Calculated properties

When the reaction Fe(CO)5 → Fe(CO)4* + CO (neutral ligand's displacement) on hydroxylated monoclinic HfO2(-111) with 2.3×10¹⁴ cm⁻² terminal and 2.3×10¹⁴ cm⁻² bridging OH groups (1.31 nm² supercell) is calculated with transition-state theory on rev-vdW-DF2//r2SCAN+rVV10 (remark: not checked against measurements), the log10 of the rate of crossing the barrier in s⁻¹ (from the gas at 1 Torr, per free site, 100 °C) is -9.3, the log10 of the rate of crossing the barrier in s⁻¹ (from the gas at 1 Torr, per free site, 200 °C) is -7.3, the log10 of the rate of crossing the barrier in s⁻¹ (from the gas at 1 Torr, per free site, 300 °C) is -5.9, the log10 of the rate of crossing the barrier in s⁻¹ (from the gas at 1 Torr, per free site, 400 °C) is -4.9, the log10 of the rate constant of crossing the barrier in s⁻¹ (from the adsorbed state, 100 °C) is -3.9 and the log10 of the rate constant of crossing the barrier in s⁻¹ (from the adsorbed state, 200 °C) is -0.3. When the etch step (*O)3SiF + HF(g) → (*O)2SiF2 + *OH (HF breaking the Si-O back bond; biaxially strained by +2%) on hydroxylated α-cristobalite SiO2(101) (4.9 OH/nm², single silanols) (cell area 1.70 nm²) is calculated with transition-state theory on r2SCAN+rVV10 (remark: this method missed its lab check on barriers; a higher saddle may lie on the way), the log10 of the rate of crossing the barrier in s⁻¹ (from the gas at 1 Torr, per free site, 250 °C) is -4.9, the log10 of the rate of crossing the barrier in s⁻¹ (from the gas at 1 Torr, per free site, 600 °C) is -1.9, the log10 of the rate constant of crossing the barrier in s⁻¹ (from the adsorbed state, 25 °C) is -12.1, the log10 of the rate constant of crossing the barrier in s⁻¹ (from the adsorbed state, 250 °C) is -1.5 and the log10 of the rate constant of crossing the barrier in s⁻¹ (from the adsorbed state, 600 °C) is 4.1. We ran transition-state theory on RPBE//r2SCAN+rVV10 on the etch step (*Si)(*SiH)2SiCl + HF(g) → (*Si)(*SiH)SiClF + *SiH2 (HF breaking the Si-Si chain bond) on Si(110) surface with each topmost Si atom bonded to one H atom (cell area 1.25 nm²) (remark: r2SCAN+rVV10 missed its lab check on barriers) and found that its log10 of the rate of crossing the barrier in s⁻¹ (from the gas at 1 Torr, per free site, 25 °C) is -33.3, its log10 of the rate of crossing the barrier in s⁻¹ (from the gas at 1 Torr, per free site, 250 °C) is -17.8 and its log10 of the rate of crossing the barrier in s⁻¹ (from the gas at 1 Torr, per free site, 600 °C) is -9.4. When the reaction O-H* + InMe3 → O-InMe2* + CH4 (first ligand exchange) on germanium (100)-(2×1) surface passivated with one OH and one H per dimer, OH groups in a line on one side of the dimer row (1.28 nm² supercell) is calculated with transition-state theory on HSE06-D3(BJ)//r2SCAN+rVV10 (remark: r2SCAN+rVV10 missed its lab check on barriers), the log10 of the rate of crossing the barrier in s⁻¹ (from the gas at 1 Torr, per free site, 100 °C) is 2.9, the log10 of the rate of crossing the barrier in s⁻¹ (from the gas at 1 Torr, per free site, 200 °C) is 2.2, the log10 of the rate of crossing the barrier in s⁻¹ (from the gas at 1 Torr, per free site, 300 °C) is 1.7, the log10 of the rate of crossing the barrier in s⁻¹ (from the gas at 1 Torr, per free site, 400 °C) is 1.4, the log10 of the rate constant of crossing the barrier in s⁻¹ (from the adsorbed state, 100 °C) is 2.9 and the log10 of the rate constant of crossing the barrier in s⁻¹ (from the adsorbed state, 200 °C) is 5.1. When the etch step (*N)SiF3 + FNO(g) → *N(NO) + SiF4(g) (FNO breaking the last Si-N back bond; once the site has reacted with 2 HF) on β-Si3N4(0001) with surface group densities of 6.0 nm⁻² for NH2 and 6.0 nm⁻² for NH (cell area 1.50 nm²) is calculated with transition-state theory on HSE06-D3(BJ)//r2SCAN+rVV10 with a ωB97M-V cluster correction (remark: r2SCAN+rVV10 missed its lab check on barriers; a lower path may exist), the log10 of the rate of crossing the barrier in s⁻¹ (from the gas at 1 Torr, per free site, 25 °C) is -3.3, the log10 of the rate of crossing the barrier in s⁻¹ (from the gas at 1 Torr, per free site, 250 °C) is -1.6, the log10 of the rate of crossing the barrier in s⁻¹ (from the gas at 1 Torr, per free site, 600 °C) is -0.6, the log10 of the rate constant of crossing the barrier in s⁻¹ (from the adsorbed state, 25 °C) is 2.8, the log10 of the rate constant of crossing the barrier in s⁻¹ (from the adsorbed state, 250 °C) is 6.5 and the log10 of the rate constant of crossing the barrier in s⁻¹ (from the adsorbed state, 600 °C) is 8.5.